Q: What does DFT-PBEsol give for Li2CaMgBr6 (R3)?
A: The E_f is -1.80 eV atom⁻¹.

Q: What does DFT-r2SCAN give for Ru3Rh3Al2 (Pmmm)?
A: The E_f is -0.24 eV atom⁻¹.

Task: estimate the RPA@PBEsol result for ScPtCo2 (P4/mmm) (remark: doubtful: it includes the strain energy of another functional's geometry).
Answer: E_f -0.44 eV atom⁻¹

Q: What does BEEF-vdW give for PtV2SnS8 (P2/m) (remark: doubtful: it relaxed to a cell whose proportions differ from the given one's by over 8%)?
A: The E_f is -0.55 eV atom⁻¹.